First-principles data

According to LDA, substitutional Zn on the B site in SrB₂F₈ (space group C2/m) (site fraction 1/8) (remark: doubtful: it includes the strain energy of another functional's geometry) has a substitution energy of 6.7 eV.
According to HSE06+D3(BJ), a neutral S vacancy (site 1 of 6) in HfTaSnS6 (space group P3m1) (36-atom cell) has a density of electronic states g(E) within roughly 0.4 eV on either side of the Fermi level of 0.251 states/eV per atom.
According to PBEsol, the BaAs₂Te₂Se₆ (110) surface (space group P1̄) (13.0 Å thick film) has a surface energy γ of 0.2 J m-2.
According to HSEsol, Sc₈Se₃S₄ (space group C2/m) has a density of electronic states g(E) within roughly 0.4 eV on either side of the Fermi level of 0.369 states/eV per atom.
According to PBEsol, neutral antisite Al on the Ga sublattice in Zr₂Pd₂Cu₂GaAl (space group P4̄m2) (supercell size: 32 atoms) has a density of electronic states g(E) within roughly 0.4 eV on either side of the Fermi level of 0.415 states/eV per atom.
At the HSE06 level, neutral interstitial Ba in Ba₂CdSe₂F₂ (space group P4̄m2) (supercell size: 28 atoms) shows a calculated widest gap in the density of states around EF of 1.474 eV and a calculated energy separation between the highest filled and lowest empty states of 1.472 eV.
According to r2SCAN, TiIr2Cu (space group P4/mmm) has a density of electronic states g(E) within roughly 0.4 eV on either side of the Fermi level of 0.715 states/eV per atom.
According to HSEsol, YSeF (space group P4/nmm) has a calculated minimum vertical band gap of 1.744 eV and a reciprocal of the direction-averaged inverse hole effective mass of 0.421 mₑ.